Simulation summary

We ran DFT (PBEsol) on half-Heusler ScAuSn in F-43m and found that its formation energy is -0.8 eV/atom.

When the (11-20) surface of In2GaAlSb4 in P3m1 (11.2 Å film) is calculated with DFT-LDA, the ionization energy is 4.8 eV.

We ran DFT-LDA on a neutral Si-on-Sn antisite (Si_{Sn}) in ordered Si0.5Ge0.4Sn0.1 in No. 44 (50-atom supercell) and found that its calculated gap between filled and empty levels is 0.100 eV.

When N substituting for O (next to 4 Mg and 2 Zn) in Mg5ZnO6 in C2/m (1 in 12) is calculated with DFT (PBEsol), the substitution energy is 5.2 eV.

When the (10-10) face of wurtzite AlN (film thickness 8.1 Å) is calculated with PBE+D2, the electron affinity is 3.1 eV. In experiments on AlN (wurtzite, P63mc), the electron affinity is 1.9 eV (298 K).

We ran DFT (PBE) on P substituting for Si (site 3 of 3) in Ge5Si3 in P3m1 (1 in 12) and found that its substitution energy is 0.3 eV.

When Nb2AsP in Pc is calculated with DFT (PBEsol), the shortest distance between two atoms is 2.535 Å.

We ran PW91 on a film, in (001) orientation, of In1 N3 Sc2 (~10 Å thick ({110} of the parent cubic lattice)) and found that its ionization energy is 3.8 eV.

We ran BLYP+U on a neutral Si-on-Ti antisite in TiSiN2O in Cc (40-atom cell) and found that its calculated widest gap near the Fermi level is 2.702 eV and its calculated gap between filled and empty levels is 2.702 eV.

When the (100) face of C1 Cr1 S1 in No. 31 (film thickness 5.8 Å) is calculated with DFT (PBEsol) (remark: doubtful: the cells may differ in a second way, such as a distortion that only some of them made, so their differences needn't come from the stated change), the surface energy is 0.7 J/m2.

When the (111) face of B32 LiZn (film thickness 10.5 Å) is calculated with DFT (PBEsol), the surface energy is 0.7 J/m2.

We ran hybrid DFT (HSE06) on a neutral missing B atom (v_{B}) in Al1 B2 P3 in No. 36 (72-atom supercell) (remark: doubtful) and found that its net spin moment of the cell is 1 μB.